Simulation summary

amorphous SiO2 with 4.1 OH per nm², bis(ethylcyclopentadienyl)ruthenium adsorbed on a full inhibitor layer of (diethylamino)trimethylsilane (bound by SiMe3(NEt2) + H* → SiC3H9* + C4H11N; 2.8 per nm²), less one molecule per cell,, 1.45 nm² cell, gas at 10 Pa by transition-state theory on optB88-vdW//r²SCAN+rVV10 (remark: not checked against measurements; one patch of a glass that a learned potential made; the slab has a lower form; with estimated vibrations) → log10 of the equilibrium fractional coverage by the intact molecule at 250 °C, ignoring reactions -4.6